First-principles data

| formula | space group | functional | remark | result |
|---|---|---|---|---|
| hexagonal CoGeMn | - | r²SCAN | without LO-TO splitting | highest zone-center phonon frequency 300 cm⁻¹ |
| Cs2AgBr | R3m | r²SCAN | - | hole mass (harmonic mean over directions) 2.181 m_e |